At the DD-r2SCANH with spin-orbit coupling level, tellurite (TeO2) shows a DD-r²SCANH direct–fundamental gap difference Eg,dir − Eg of 0.00 eV.